- V2O5 in Cc, Nb on V's site, site 4a at 0.2 0.27 0.71: r2SCAN with HSE06 band edges number of unpaired electrons in the +3 charge state 1, number of unpaired electrons in the +2 charge state 0.00, number of unpaired electrons in the 0 charge state 0.00